When rhombohedral In₃Al₂As₂Sb₃ (space group R3m) is calculated with PET-MAD-S 1.6 (machine-learned potential), the E_form is -0.29 eV atom⁻¹.

When B2 CaTl is calculated with r2SCAN+D3(BJ), the DOS within ~0.4 eV of EF is 0.447 states/eV per atom.